| formula | space group | system | functional | remark | result |
|---|---|---|---|---|---|
| CdSrBaAs2 | P3m1 | - | PBEsol | without LO-TO splitting | top optical phonon 163 cm⁻¹ |
| Sn4InCuAu2 | P2/m | +0.75% uniaxial strain along [100] | optB86b-vdW | - | density of states within about 0.2 eV of the Fermi level 0.429 states/eV per atom |
| NiTi3Si4 | Pm | - | r²SCAN | - | density of states within about 0.2 eV of the Fermi level 0.539 states/eV per atom |
| PdSb (palladium antimonide) | F-43m | - | PET-OMat-S (machine-learned potential) | - | energy relative to the P63/mmc structure 354.7 meV/atom |